First-principles data

[PBEsol] InAl₅As₆ [R3]: incompressibility = 69 GPa
[PET-OMAD-S (machine-learned potential)] SnSi5 [P3m1]: incompressibility = 76 GPa
[PET-OMat-S (machine-learned potential)] Ti₆Mn₃TlCd₂ [Cmmm]: incompressibility = 110 GPa
[MACE-MPA-0 (machine-learned potential)] ordered CdS₀.₄Te₀.₆ [I4̄m2]: incompressibility = 40 GPa
[GFN1-xTB (tight binding)] Al₄NP₃ [P4̄m2]: incompressibility = 74 GPa
[PET-MAD-S 1.6 (machine-learned potential)] WTiZrSnS₈ [P1̄]: incompressibility = 35 GPa
[PET-OMat-S (machine-learned potential)] Hg8S6SeTe [R3m]: incompressibility = 45 GPa
[MACE-MPA-0 (machine-learned potential)] W2P3 [P-6m2]: incompressibility = 225 GPa